Computed values

PBEsol run on In₄NP₂Sb in No. 115 finished: enthalpy of formation = 0.03 eV/atom
r²SCAN run on BaNbNO₂ in No. 99 finished: enthalpy of formation = -2.52 eV/atom
PET-OMat-S+D3(BJ) (machine-learned potential) run on RbCaAs in No. 129 finished: enthalpy of formation = -0.85 eV/atom
LDA run on AuIn₃P₂Se₂ in No. 115 finished: enthalpy of formation = -0.18 eV/atom
PBEsol run on In3GaS2Te4 in P1 finished: enthalpy of formation = -0.35 eV/atom
MACE-MPA-0+D3(BJ) (machine-learned potential) run on ordered In₀.₈Al₀.₂Sb in No. 119 finished: enthalpy of formation = -0.05 eV/atom
PBEsol run on CaSiP₂O₈ in No. 12 finished: enthalpy of formation = -2.66 eV/atom
r²SCAN run on Ca₂FeO₂F₂ in No. 139 finished: enthalpy of formation = -3.08 eV/atom